GePdNi2Si2 (P4mm, No. 99), using the PtPdNi2Si2 cell parameters by SCAN => density of states within about 0.2 eV of the Fermi level 0.397 states/eV per atom
Ti3Ga (Cmcm), on the lattice of Ti3Si by PBEsol (remark: doubtful: the average over energy may be far from the value at the Fermi level itself, and can even change the other way) => density of states within about 0.2 eV of the Fermi level 0.904 states/eV per atom
HfIr2In (P4/mmm) by TPSS => density of states within about 0.2 eV of the Fermi level 0.329 states/eV per atom, mean Fermi velocity 6.057 10⁵ m/s
C2Si3 (Cm, No. 8) by PBEsol (remark: doubtful) => density of states within about 0.2 eV of the Fermi level 0.207 states/eV per atom
SnSi2 (Imma, No. 74), (001) biaxial strain, ε = -2.25% by HSE06 => density of states within about 0.2 eV of the Fermi level 0.080 states/eV per atom
NiFeP (P4/nmm, No. 129) by r2SCAN+SOC => density of states within about 0.2 eV of the Fermi level 0.439 states/eV per atom, largest spin moment on one atom 1.809 μB, largest orbital moment on one atom, in size 0.043 μB
In3Ni2 (P-3m1, No. 164), uniaxially strained by -0.8% along [11-20] by AM05 => density of states within about 0.2 eV of the Fermi level 0.335 states/eV per atom
Zr3TiN (Pm-3m) by r2SCAN => density of states within about 0.2 eV of the Fermi level 0.979 states/eV per atom, Drude plasma energy (mean over directions) 4.037 eV, resistivity times mean free path, ρλ (mean over directions) 10.28 10⁻¹⁶ Ω m²